According to HSE06, the (010) surface of MgNb3O8 (Cm) (ending in half a plane of MgNb3O8 over MgNb3O8, from the bulk band edges) has an IP of 4.13 eV. At the HSE06 level, the (1 1 0) surface of SiTe2 (I-42d, tetragonal) (top layer SiTe2, then SiTe2, from the bulk band edges) shows an IP of 5.88 eV.